{"compound": "MnTh3Sb2N3", "space_group": "P4/nmm, #129", "method": "r²SCAN", "maximum atomic magnetic moment μ_max [Bohr magnetons]": 3.98, "net magnetization [T]": 0.00, "magnitude of the spin polarisation P at the Fermi energy [%]": 0.0, "energy of the lowest non-ferromagnetic order relative to the ferromagnetic state [meV per magnetic atom]": -348}
{"compound": "YCrN2", "space_group": "R-3m", "method": "r2SCAN+rVV10", "maximum atomic magnetic moment μ_max [Bohr magnetons]": 2.40, "net magnetization [T]": 0.00, "energy of the lowest non-ferromagnetic order relative to the ferromagnetic state [meV per magnetic atom]": -88}
{"compound": "Rb2FeO3", "space_group": "C2/c, #15", "method": "r²SCAN", "maximum atomic magnetic moment μ_max [Bohr magnetons]": 2.88, "net magnetization [T]": 0.00, "energy of the lowest non-ferromagnetic order relative to the ferromagnetic state [meV per magnetic atom]": -108}
{"compound": "K2FeIO6", "space_group": "R-3m", "method": "r2SCAN+U", "maximum atomic magnetic moment μ_max [Bohr magnetons]": 4.04, "energy of the lowest non-ferromagnetic order relative to the ferromagnetic state [meV per magnetic atom]": -23.6}
{"compound": "CeTiS2", "space_group": "P-3m1, #164", "method": "GGA-PBE", "maximum atomic magnetic moment μ_max [Bohr magnetons]": 0.59, "net magnetization [T]": 0.00, "magnitude of the spin polarisation P at the Fermi energy [%]": 0.0, "energy of the lowest non-ferromagnetic order relative to the ferromagnetic state [meV per magnetic atom]": -2}
{"compound": "MnNi2P2", "space_group": "P-3m1, #164", "method": "r2SCAN+rVV10", "maximum atomic magnetic moment μ_max [Bohr magnetons]": 3.38, "net magnetization [T]": 0.00, "magnitude of the spin polarisation P at the Fermi energy [%]": 0.0, "energy of the lowest non-ferromagnetic order relative to the ferromagnetic state [meV per magnetic atom]": -42}
{"compound": "CaMoF6", "space_group": "Fm-3m", "method": "HSE06", "maximum atomic magnetic moment μ_max [Bohr magnetons]": 1.09, "net magnetization [T]": 0.00, "energy of the lowest non-ferromagnetic order relative to the ferromagnetic state [meV per magnetic atom]": -1}
{"compound": "BaCrSi2O6", "space_group": "P4/mmm", "method": "r2SCAN+U", "maximum atomic magnetic moment μ_max [Bohr magnetons]": 2.86, "net magnetization [T]": 0.00, "energy of the lowest non-ferromagnetic order relative to the ferromagnetic state [meV per magnetic atom]": -381}